First-principles data

## NH2 on the 2×1 reconstructed Si(100) surface terminated by one F per dimer atom, non-dissociative adsorption, θ = 0.85 nm⁻²
r2SCAN+rVV10 results
remark: not checked against measurements; at best metastable, as a reacted form is lower in r2SCAN+rVV10; a bond of the surface opens
adsorption energy (negative if bound): -2.46 eV

## Mo (Im-3m), interstitial O paired with Al substituting for Mo, 108-site cell, d_pair = 3.34 Å, 2 host neighbors in common, CN(O–Mo) = 4
DFT (r2SCAN) results
shortest O-Mo distance: 1.94 Å

## bare W(110), N atom (bonded to 2 C, and to W of the surface) of intact adsorbed 1,2,4-triazole, coverage 0.88 per nm²
RPBE ΔSCF on r2SCAN+rVV10 geometries results
remark: not checked against measurements
core-level N 1s binding-energy shift (relative to N bonded to 2 C in gaseous triazole, after adding the adsorbate-free surface's work function): -2.02 eV

## anatase cell of 16 TiO2 units in which dysprosium replaces 2 of the titanium atoms and 1 oxygen atom is missing, zero-stress geometry in Pm, lowest-energy atomic arrangement found, directions of the perfect anatase cell, taking a ≤ b
DFT (LDA) results
remark: not checked against measurements; the anatase cell is probably only metastable; functionals disagree on whether it's polar; includes local shifts around the defects
mean polar displacement of Ti along a: 0.000 Å
mean polar displacement of Ti along b: 0.005 Å
mean polar displacement of Ti along c: 0.006 Å

## (101) surface of α-cristobalite SiO2 with 4.9 Q³ silanols per nm², reaction O-H* + GeMe4 → O-GeMe3* + CH4 (first ligand exchange), 1.63 nm² supercell
r2SCAN+rVV10 results
length of the new Ge-O bond in the product: 1.83 Å

## AlSb, Ta on the Al site, optimal growth conditions for doping, Ta at -0.37 eV and Al at -0.36 eV on a chemical-potential scale where the pure elements are 0
r2SCAN+rVV10 with HSE06 band edges results
remark: not checked against measurements
formation energy with Fermi level at valence band top (charge +2): 2.41 eV
formation energy with Fermi level at valence band top (charge +1): 2.50 eV
formation energy with Fermi level at valence band top (charge 0): 2.95 eV
formation energy with Fermi level at valence band top (charge -1): 4.60 eV
formation energy with Fermi level at valence band top (charge -2): 6.31 eV
formation energy with Fermi level in mid gap: 2.95 eV

## TiSi (Pnma), off-stoichiometric, +0.2 at.% Ti
PBEsol + dilute-defect thermodynamics results
remark: the same calculation in r2SCAN missed its lab check on diffusion in compounds; a lower path may exist
effective activation energy at 300 °C of diffusion by the Si antisite-vacancy pair, formation plus migration (along a): 13.82 eV
effective activation energy at 300 °C of diffusion by the Ti antisite-vacancy pair, formation plus migration (along a): 2.93 eV

## monoclinic HfO2(-111) bearing 2.3 terminal and 2.3 bridging OH groups per nm², after uptake of 3.1 HF per nm², removal of one surface atom as HfF4(g), 1.31 nm² surface cell
r2SCAN+rVV10 results
remark: not checked against measurements; an upper bound
removal energy (at the easiest site found, with any ligands taken from the surface): 8.03 eV